DFT results

Formula & Symmetry & System & Functional & Remark & Result \\
\hline
gaseous WF3Cl⁻ & - & doublet, anion of: chlorotrifluorotungsten & ωB97M-V//ωB97X-D3(BJ) & - & electronic energy of the quartet relative to the doublet 0.17 eV \\
intralayer C interstitial in free-standing monolayer InSe & - & - & rev-vdW-DF2 & - & charge state with the lowest formation energy at midgap E$_F$ 0.00 e \\
amorphous Si$_3$N$_4$ with surface densities of 4.3 NH$_2$ and 4.3 NH per nm² & - & reaction N-H* + Ru(EtCp)2 → N-Ru(EtCp)* + EtCpH (Ru(EtCp)2 = bis(ethylcyclopentadienyl)ruthenium) at a full inhibitor layer of CF3COOH (bound by CF3COOH + NH2* → C2O2F3* + NH3; 3.4 per nm²), less one molecule per cell,, slab cell with a surface area of 1.16 nm² & HSE06-D3(BJ)//r2SCAN+rVV10 & not checked against measurements; its edge-sharing tetrahedra may be unusually reactive; one patch of a glass that a learned potential made; the slab has a lower form & energy of the transition state with respect to the separated reactants 2.49 eV; ΔE‡ (from the adsorbed state) 3.30 eV; ΔE$_{TS}$ = E$_{TS}$(with inhibitor) − E$_{TS}$(without inhibitor), best site on each surface 0.81 eV; reaction energy to the adsorbed products, relative to the separated reactants 1.77 eV; overall energy change of reaction from isolated reactants to isolated products 2.61 eV \\
N on Te's site beside a vacancy of Te across the layer in free-standing monolayer 2H-MoTe2 & - & - & HSE & the defect holds the carrier little better than the perfect sheet does; such values missed their lab check & (−/2−) double acceptor level above the valence band 1.89 eV; (−/2−) double acceptor level below the conduction band -0.32 eV; absolute (-1/-2) transition level (vacuum level = 0) -3.32 eV \\
bare TiN(100) & - & reaction AlMe2(OiPr) → C5H12AlO* + H* (by C-H scission, on the surface's metal atoms; AlMe2(OiPr) = isopropoxodimethylaluminium), 1.16 nm² cell & optB88-vdW//r2SCAN+rVV10 & not checked against measurements & reaction energy to the adsorbed products, relative to the separated reactants -1.50 eV \\
cubic tungsten (W) & Im$\bar{3}$m, No. 229 & vacancy-mediated Si diffusion, substitutional on the W site, paired with V_W & RPBE on r2SCAN geometries & not checked against measurements & 3D migration barrier 1.79 eV; E$_{saddle}$,max (solute hops) − E$_{min}$ (solute–vacancy pair) 0.22 eV; solute–vacancy binding energy (positive = attractive) 0.34 eV \\
gaseous bis(trimethylsilyl)selenium (Se(SiMe3)2) & - & Se atom (bonded to 2 Si), single molecule in vacuum & r2SCAN ΔSCF on r2SCAN+rVV10 geometries & its lab check passed, but lacked some of these elements & Se 3d5/2 core-level shift with respect to Se bound to 2 H atoms in gaseous H$_2$Se -2.60 eV; Se 3d5/2 initial-state shift vs. Se bound to 2 H in H$_2$Se(g) -1.26 eV; Se 3d5/2 final-state shift (screening part only) vs. Se bonded to 2 H in H$_2$Se(g) -1.34 eV \\
the reaction H2O* → OH* + H* on Co/Si-terminated CoSi2(110) & - & - & rev-vdW-DF2 & not checked against measurements & reaction energy with each species adsorbed separately -0.77 eV \\
disordered RuO$_2$ layer on Ru(0001), with 3.8 OH per nm² (a model of ruthenium's native oxide) & - & reaction OH* + H2 → H* + H2O, slab cell with a surface area of 1.57 nm² & r2SCAN+rVV10 & one patch of a glass that a learned potential made & q$_B$(reacting O, TS) from Bader charge analysis -1.05 e \\
hydroxylated α-quartz SiO$_2$(0001) with 9.7 geminal silanols per nm², after adsorption of 4.2 HF per nm² & - & A = 1.44 nm² per surface cell & RPBE//r2SCAN+rVV10 & a rebuilt layer, which a real surface needn't reach & change in the vacuum level from the unmodified surface, with potentials aligned deep in the slab -0.47 eV \\
the reaction OH* → H* + O* on Mo(321) & - & - & r2SCAN+rVV10//rev-vdW-DF2 & not checked against measurements & reaction energy with each species adsorbed separately -0.85 eV \\
amorphous InGaZnO_x (In/Ga/Zn molar ratio 2/1/2) & - & O atom (bonded to 2 In and 2 Zn at 1.95 to 2.51 Å), defect-free, melt-quenched sample 3 & r²SCAN & such values missed their lab check; a learned potential made the glass & ¹⁷O quadrupole coupling C_Q (eQV_zz/h) -3.80 MHz; EFG asymmetry parameter η 0.58 \\
one CO2 molecule on free-standing monolayer h-BN with a ten-atom hole (two fused rings) whose 8 rim atoms each carry one H & - & penetration transition state, optimized defect has two distinct faces, one denoted upper & r2SCAN+rVV10 & - & height of its centre of mass above the sheet's mid-plane -0.36 Å; in-plane distance from the molecule's centre of mass to the defect centre 0.17 Å; acute angle between the molecule's axis and the sheet's normal 31 degrees; Bader charge q of the molecule -0.04 e; min. r(C_mol···H_sheet) 2.45 Å; min. r(O_mol···H_sheet) 2.48 Å \\
orthorhombic zirconium disilicide (ZrSi$_2$) & Cmcm, No. 63 & random distribution of zirconium vacancies, 35% of Zr sites, equivalent to 11.8 per 100 total lattice sites, no thermal vibrations, isotropic average & PBEsol + Kubo-Greenwood & not checked against measurements; many defects may have changed form on relaxing; a cell changed shape, which a film might not allow & electrical resistivity in the T → 0 limit 155 micro-ohm cm; residual resistivity per unit defect concentration 13 μΩ cm per % of sites \\
amorphous oxide of In and Ga in the atomic ratio 1:2 & - & Ga atom (bonded to 4 O at 1.81 to 1.89 Å), defect-free, melt-quenched sample 1 & LAK on r2SCAN geometries & such values missed their lab check; a learned potential made the glass & NQCC C_Q for Ga-71 -15.6 MHz \\
gaseous ZnCl(StBu) & - & name: (tert-butanethiolato)chlorozinc & ωB97M-V//ωB97X-D3(BJ) & - & S 3p component of the MO emptied upon vertical ionization 90 %; RMS radius of the orbital vacated by vertical ionization 1.6 Å \\